Crystal	Symmetry	Case	Theory	Remark	Result
C12H8O4S4	C222_1	+2.4% (001) biaxial strain, out-of-plane dimension fixed	r2SCAN+D3(BJ)-ATM	-	effective mass of electrons 2.03 m_0
Co2CrNi9	P4/mmm	-	DFT-r2SCAN	-	net magnetization 1.06 μB/atom
AuK3S2	R32	-	HSE12s	-	effective mass of electrons 0.54 m_0
YTiPt6	P4/mmm	-	DFT (LDA)	doubtful: it includes the strain energy of another functional's geometry	enthalpy of formation -0.96 eV/atom
Sc2TaCo	Imm2	-	DFT-r2SCAN	-	cell volume per atom 18.2 Å3/atom
BiGa2Sr2	Cmmm	+3% (001) biaxial strain, out-of-plane dimension fixed	DFT-PBEsol	-	electronic density of states near the Fermi level (within about 0.2 eV) 0.619 states/eV per atom; strain-induced change in total energy 15.02 meV/atom; average in-plane normal stress (+ tensile, − compressive) 2.546 GPa
Ni2RuSi4W2	P3m1	-	DFT-PBEsol	-	electronic density of states near the Fermi level (within about 0.2 eV) 0.427 states/eV per atom; G_H 70.69 GPa; E_Hill 189.4 GPa; elastic tensor component C11 292.5 GPa; elastic tensor component C12 155.5 GPa; elastic tensor component C13 145.4 GPa
CoCrTa2	P4/mmm	-	DFT-r2SCAN	-	bulk modulus B_0 239 GPa